| crystal | symmetry | theory | CBM effective mass [mₑ] |
|---|---|---|---|
| GeHfO₈Si₂ | P-1, No. 2 | DFT-PBE | 0.47 |